Q: What does r²SCAN give for the (010) facet of sinoite (Si2ON2) (terminated by 2 N, with 2 Si beneath)?
A: The outer atoms move out from slab middle (N) is 0.02 Å.